First-principles data

Compound & Space group & Theory & E$_f$ [eV atom⁻¹] \\
\hline
CaCuP & P6$_3$/mmc & r2SCAN & -1.00 \\
Sr$_3$PbSe$_2$S$_2$ & I4/mmm & HSE06 & -1.87 \\
Li$_2$AuSn$_2$ & I4$_1$/amd & r2SCAN & -0.47 \\
Tl2SiF6 & P-3m1 & r2SCAN+rVV10 & -2.90 \\
NaGeAs & P6$_3$mc & r2SCAN+rVV10 & -0.35 \\
TlBaCoF$_6$ & F$\bar{4}$3m & r2SCAN+U & -2.83 \\
BaAcTe$_2$F$_3$ & P4mm & r2SCAN+rVV10 & -3.04 \\
RbScSn$_2$O$_6$ & C2/m & r2SCAN & -2.35 \\
TbTl$_7$ & Fm$\bar{3}$m & r2SCAN & -0.13 \\
Os$_2$VGa & Fm$\bar{3}$m & r2SCAN+rVV10 & -0.32 \\
Ag$_3$In & P6$_3$/mmc & r2SCAN & -0.05 \\
ZrCu$_4$Sn & F$\bar{4}$3m & PBE & -0.07 \\